DFT results

With ωB97M-V//ωB97X-D3(BJ), we obtain for the gas-phase dissociation Mo(dmae)⁺ → Mo + dmae⁺ (rearranged) (dmae: 2-dimethylaminoethoxo) (remark: not checked against measurements) a ΔE_diss(0 K) of 2.85 eV.
With ωB97M-V//ωB97X-D3(BJ), we obtain for the HfH + Cl⁺ dissociation channel of isolated HfHCl⁺ (remark: not checked against measurements) a ΔE_diss(0 K) of 10.91 eV.
Calculations on Cl loss from IrCl(OH)⁺ to give Ir(OH)⁺ in the gas phase with ωB97M-V//ωB97X-D3(BJ) (remark: not checked against measurements; a ground state's spin is unsure; spin-contaminated) yield a ΔE_diss(0 K) of 3.23 eV.
Calculations on the gas-phase fragmentation of the AuI anion to I⁻ and neutral Au with ωB97M-V//ωB97X-D3(BJ) (remark: not checked against measurements) yield a ΔE_diss(0 K) of 1.32 eV.
Calculations on the gas-phase dissociation CH3CHF2⁺ → CHF2 + CH3⁺ (parent molecule: 1,1-difluoroethane) with ωB97M-V//ωB97X-D3(BJ) (remark: not checked against measurements) yield a ΔE_diss(0 K) of 2.34 eV.
Calculations on Br loss from SnBrI⁺ to give SnI⁺ in the gas phase with ωB97M-V//ωB97X-D3(BJ) (remark: not checked against measurements) yield a ΔE_diss(0 K) of 1.17 eV.
With ωB97M-V//ωB97X-D3(BJ), we obtain for the gas-phase dissociation SF4Br⁺ (in loosely held pieces) → SF3Br + F⁺ (remark: not checked against measurements) a ΔE_diss(0 K) of 10.46 eV.
Calculations on the gas-phase dissociation nacnac⁻ → CH3NC(CH3)CHC(CH3)NCH2⁻ + H (parent molecule: the neutral radical of the N,N'-dimethyl-2,4-pentanediiminato ligand) with ωB97M-V//ωB97X-D3(BJ) (remark: not checked against measurements) yield a ΔE_diss(0 K) of 3.33 eV.
Calculations on loss of CO from gas-phase RuH(CO)2⁺ to form RuH(CO)⁺ with ωB97M-V//ωB97X-D3(BJ) (remark: not checked against measurements) yield a ΔE_diss(0 K) of 2.08 eV.
With ωB97M-V//ωB97X-D3(BJ), we obtain for the gas-phase dissociation SnH(OMe)2⁻ → SnH(OMe)⁻ + OCH3 (remark: not checked against measurements) a ΔE_diss(0 K) of 3.41 eV.
Calculations on the gas-phase dissociation Si(OMe)(OEt)⁺ → Si(OMe) + OEt⁺ (rearranged) with ωB97M-V//ωB97X-D3(BJ) (remark: not checked against measurements) yield a ΔE_diss(0 K) of 2.57 eV.
With ωB97M-V//ωB97X-D3(BJ), we obtain for the gas-phase dissociation AlMe2(NSi2H6)⁻ → AlMe(NSi2H6)⁻ + CH3 (remark: not checked against measurements) a ΔE_diss(0 K) of 2.28 eV.